gamma-titanium aluminide by HSEsol → lowest optical phonon at the zone centre (negative if imaginary) 283.2 cm⁻¹
Al4RhNi (space group I422, #97) by HSE06 → density of states within about 0.2 eV of the Fermi level 0.345 states/eV per atom